First-principles data

reaction Mo((CH3)3CN)2(N(CH3)2)2* → Mo((CH3)3CN)(N(CH3)2)2* + (CH3)3CN* on Mo(321) precovered with 1.8 (CH3)3CN per nm², 1.67 nm² of surface per periodic cell by optB88-vdW//rev-vdW-DF2 (remark: the same calculation in rev-vdW-DF2 missed its lab check on clean surfaces' barriers; it may split as it lands) => activation energy (E_a) relative to the adsorbed reactant state 0.61 eV
a free-standing (011) film of 8 cation layers cut from polar orthorhombic (Pca21) Hf0.5Zr0.5O2, polar axis c, Hf and Zr in alternate planes, at -1.5% biaxial strain, bare by r2SCAN+rVV10 (remark: not checked against measurements; it may have no barrier to the lower form; only metastable) => d_7,8 (cation layers numbered from the P+ surface) 1.505 Å
amorphous indium-zinc oxide (1:1 In:Zn), O atom (bonded to 2 In and 2 Zn; 2.85 Å from the defect) at an O vacancy with one H 4.6 Å away (charge -1; as H on metal; the missing O was bonded to 3 In and 1 Zn; the metals nearest to the vacant site are In at 1.7 Å, In at 2.3 Å, In at 2.5 Å, In at 2.5 Å and Zn at 3.5 Å) by LAK on r2SCAN geometries (remark: such values missed their lab check; a learned potential made the glass; it may ionize in a larger cell; metals trap two of the electrons, and in HSE06 such forms are almost never as stable as charge +1) => ¹⁷O quadrupole coupling C_Q (eQV_zz/h) -1.32 MHz
vacuum-separated Hf0.5Zr0.5O2 (001) slab containing 6 cation planes and constructed from the antipolar orthorhombic structure (space group Pbca), indexed on a 10.0 × 5.2 × 5.1 Å cell, Hf and Zr in alternate planes, bare, doped with 1 Ti for Hf per 53 Å² cell, dopants in the middle layers by LDA on r2SCAN+rVV10 geometries (remark: not checked against measurements) => doping reaction energy (reactant: rutile TiO2, by-product: monoclinic HfO2) 0.455 eV per Ti, magnitude of the dopant-induced change in the vacuum potential step across the slab 0.02 eV
gaseous [GaF3]2, name: gallium trifluoride dimer by G0W0@ωB97X-D3(BJ)//ωB97X-D3(BJ) (remark: not checked against measurements) => E_B of occupied level 14 (numbered from the HOMO, degenerate levels grouped) 38.7 eV
CH3 adsorbed on Al/Cu-terminated η2-CuAl(001) (axes b < c < a) by optB88-vdW//rev-vdW-DF2 (remark: the same calculation in rev-vdW-DF2 missed its lab check on binding energies) => ΔG of adsorption at 200 °C and a pressure of 10 Pa, harmonic adsorbate model -1.32 eV, ΔG of adsorption at 300 °C and a pressure of 10 Pa, harmonic adsorbate model -1.09 eV, ΔG of adsorption at 400 °C and a pressure of 10 Pa, harmonic adsorbate model -0.87 eV
tetragonal SrTiO3 (I4/mcm, No. 140), Au substituting for Ti (Au_{Ti}), charge -2, spin 1/2, about C1 symmetry, nucleus: Ti with 6 O at 1.84 to 2.09 Å, 3.92 Å from the atom with the most spin by DD-PBE0 on HSE06 geometries (remark: not checked against measurements; this charge is never the stable one; some of the distortion may be the host's own) => ⁴⁷Ti QCC -27.3 MHz
adsorbate-free RuAl(110), ordered monolayer of the carboxylic acid C12H25NO2 (R-COOH → RCOO* + ½ H2, R = 11-aminoundecyl) by rev-vdW-DF2 (remark: this kind of calculation missed its lab check; r2SCAN+rVV10's magnetism here may be an artefact) => surface density that minimises the energy per adsorbed molecule (3.19, 3.99 and 5.32 compared) 5.32 molecules/nm²